Calculated properties

## TcI₃Br (space group P2₁/m, no. 11)
r2SCAN+rVV10 results
net magnetic moment: 0.00 μB per atom

## Ba4YRe2O12 (space group R-3m)
r²SCAN results
net magnetic moment: 0.05 μB per atom

## Sc₆Sn₂Ge (space group P-62m, no. 189)
r²SCAN results
net magnetic moment: 0.66 μB per atom

## Cs₃Np₂ZrSe₆ (space group C2/m, no. 12)
r2SCAN+rVV10 results
net magnetic moment: 0.00 μB per atom

## YbPd₃B (space group Pm-3m, no. 221)
r²SCAN results
net magnetic moment: 0.00 μB per atom

## Co₃RhTe₈ (space group C2/m, no. 12)
r2SCAN+rVV10 results
net magnetic moment: 0.00 μB per atom

## Ba2ScNpS6 (space group P21/c)
r2SCAN+rVV10 results
net magnetic moment: 0.00 μB per atom

## TiNiZn₅ (space group P4/mmm, no. 123)
r²SCAN results
net magnetic moment: 0.00 μB per atom

## CeAc₂CuS₅ (space group Cmc2₁, no. 36)
r²SCAN results
net magnetic moment: 0.11 μB per atom

## Ca2CuWO6 (space group P21/c)
r2SCAN+U results
net magnetic moment: 0.00 μB per atom

## Cs₂Ac₂US₆ (space group C2/m, no. 12)
r2SCAN+rVV10 results
net magnetic moment: 0.18 μB per atom

## AgVP₂S₆ (space group P2/c, no. 13)
r2SCAN+rVV10 results
net magnetic moment: 0.00 μB per atom

## Co4Zn5 (space group I4/mmm)
r²SCAN results
net magnetic moment: 0.71 μB per atom

## V₁₂FeSn₃ (space group Pmmm, no. 47)
r²SCAN results
net magnetic moment: 0.09 μB per atom

## MgV₄O₈F₄ (space group P1, no. 1)
r2SCAN+U results
net magnetic moment: 0.00 μB per atom

## LiCr2PaO8 (space group I-4m2)
r²SCAN results
net magnetic moment: 0.00 μB per atom

## Cs₂ZnCoO₄ (space group Fddd, no. 70)
r2SCAN+U results
net magnetic moment: 0.00 μB per atom

## Ba3InO (space group Pm-3m)
r2SCAN+rVV10 results
net magnetic moment: 0.15 μB per atom

## ordered Ba₀.₅Sr₀.₂₅Ca₀.₂₅ (space group F-43m, no. 216)
r²SCAN results
net magnetic moment: 0.00 μB per atom

## Gd₂GeO₅ (space group C2/c, no. 15)
r²SCAN results
net magnetic moment: 0.00 μB per atom

## ScFe₄B₄ (space group P4₂/n, no. 86)
r²SCAN results
net magnetic moment: 0.00 μB per atom

## Mg₂CrO₄ (space group C2/c, no. 15)
r2SCAN+U results
net magnetic moment: 0.29 μB per atom

## Gd(SH)₂Br (space group P2₁/m, no. 11)
r2SCAN+rVV10 results
net magnetic moment: 1.17 μB per atom

## Zr₂CoNi (space group Amm2, no. 38)
r²SCAN results
net magnetic moment: 0.00 μB per atom